{"compound": "Hg4OF6", "space_group": "P4_2/nmc, tetragonal", "system": "ion: F, by: vacancy", "method": "the learned potential PET-MAD (on structures that it relaxed and DFT didn't)", "migration barrier for F by vacancies, by a learned potential [eV]": 0.26, "migration barrier for F by vacancies in all three directions, by a learned potential [eV]": 0.29}